## ordered Al$_{0.75}$Ga$_{0.25}$As (#221)
SCAN results
formation energy: -0.18 eV atom⁻¹